Simulation summary

## AlFeP₂S₆, two-dimensional (2D) nanosheet
PBEsol results
average nearest-neighbour interatomic distance: 2.143 Å
vertical height h between the lowest and highest atoms: 3.015 Å
cell length a: 5.860 Å
average nearest-neighbor distance around Fe (CN = 6): 2.455 Å
average nearest-neighbor distance around Al (CN = 6): 2.424 Å

## monoclinic ZrHf$_{2}$Se$_{6}$ (C2/m), bismuth substituting for selenium (BiSe) (next to 3 Hf), 1 in every 36 substituted
PBE+D3(BJ) results
cell length a: 13.84 Å
b: 3.715 Å
lattice parameter c: 8.881 Å
average nearest-neighbor distance at the 3-coordinate dopant site: 3.033 Å
volumetric strain based on volume per atom: 0.365 %

## hexagonal BN (P-6m2), 2D sheet, thickness of 4 layers
PBE0 results
remark: doubtful
electron affinity χ: 0.63 eV
experimental value: BN (cubic, F-43m): electron affinity = -0.3 eV

## monoclinic Zn$_{4}$ScNaN$_{4}$ (P2/m), (100)-oriented surface, t$_{film}$ = 11.5 Å
PBE0 results
calculated direct band gap: 2.505 eV

## monoclinic Al$_{5}$GaAs$_{2}$P$_{4}$ (Cm)
PBE results
cell length a: 13.35 Å
b: 3.645 Å
lattice parameter c: 8.761 Å

## tetragonal AlNaGe (P4/nmm), (100)-oriented surface, t$_{film}$ = 8.4 Å
PBEsol results
work function Φ: 3.29 eV

## orthorhombic SrLiSb (Pnma), (010)-oriented surface, t$_{film}$ = 9.5 Å
PET-OMAD-S (machine-learned potential) results
surface energy γ: 0.68 J/m²

## trigonal Zn$_{2}$PBr (P3m1)
PBE+D3(BJ) results
remark: doubtful
polycrystalline shear modulus in the Voigt-Reuss-Hill approximation: 7.06 GPa
modulus of elasticity (Hill average): 19.90 GPa
elastic stiffness c11: 73.66 GPa
elastic stiffness c12: 68.22 GPa
elastic stiffness c13: 10.10 GPa
elastic stiffness c33: 44.74 GPa

## rhombohedral GaAlF$_{6}$ (R-3)
revPBE+D3(BJ) results
calculated band gap: 6.02 eV

## B2 KCl (Pm-3m), (110) surface, 13.2 Å film
PBE0@PBE results
electron affinity χ: 0.69 eV
experimental value: KCl (Fm-3m): electron affinity = 0.4 eV

## D0a AlCu$_{3}$
PBEsol results
V/N: 12.1 Å^3/atom

## trigonal Cd$_{2}$SeTe (P3m1)
revPBE results
calculated direct band gap: 0.262 eV

## orthorhombic Ni$_{2}$Co$_{3}$Ru (Pmmm), (110)-oriented surface, t$_{film}$ = 4.1 Å
PBEsol results
magnetic moment: 1.01 μB per atom

## In6Se3Te2S (Cm), sheet, 1 layer
PBE+D3(BJ) results
average nearest-neighbour interatomic distance: 2.658 Å
vertical height h between the lowest and highest atoms: 5.578 Å
cell length a: 7.091 Å

## MgCd2C3N6 (C2/m), (010) surface, 10.3 Å film
HSE06@PBE results
ionization energy: 5.74 eV

## CsTlP2S6 (Imm2)
PBE results
remark: doubtful: it includes the strain energy of another functional's geometry
heat of formation: -0.54 eV per atom